Computed values

Within HSE06+BSE, AlBN<sub>2</sub> (P3m1, #156) is found to have a refractive index at 589 nm including excitonic effects of 2.284.

Al<sub>2</sub>BiLaO<sub>6</sub> (Imm2, #44) (ε_[100] = -1.5%, uniaxial) was studied in HSE06+BSE, where its refractive index at 589 nm including excitonic effects equals 2.353.